Simulation summary

According to r2SCAN meta-GGA, W2Si (P4/nmm) has a net magnetization of 0.0 μB/atom.

At the r2SCAN+rVV10 level, chalcopyrite AgAlS2 shows a crystal density of 3.95 g cm⁻³, a formation energy ΔE_cp relative to the most competing phases of -62 meV atom⁻¹ and an atomization energy per atom of 4.16 eV atom⁻¹. When it is measured, the density is 3.94 g/cm³ (chalcopyrite).

At the r2SCAN meta-GGA level, TaRu2 (Pnma) shows a calculated band-gap energy of 0.0 eV.

At the r2SCAN meta-GGA level, Pb2Lu11Y11O36 (Pm) shows a bulk modulus B of 140 GPa.

At the r2SCAN+rVV10 level, the (01-12) surface of CsLa2SbTe2 (P-3m1) shows an E_surf of 0.5 J/m².

According to r2SCAN meta-GGA, Ni2Al3Si (I4/mmm) has a ΔE_f of -0.3 eV atom⁻¹.

According to r2SCAN meta-GGA, W2NiPt3 (C2/m) has a ΔE_f of -0.2 eV atom⁻¹.

At the r2SCAN meta-GGA level, PtScO2 (R-3m) shows a net magnetization of 0.0 μB/atom.

At the HSE06 hybrid DFT level, Cd2TiTe4 (I-4) shows a calculated smallest direct gap of 1.76 eV.

According to r2SCAN+U, SrMg6Al6Ti2O20 (R-3) has a net magnetization of 0.0 μB/atom.

At the HSE06 hybrid DFT level, Cu2MgGeSe4 (Pmn21) shows a calculated band-gap energy of 1.3 eV.

According to r2SCAN meta-GGA, Ni3Ge2Si (P21/c) has a modulus of rigidity of 74 GPa and a modulus of elasticity of 192 GPa.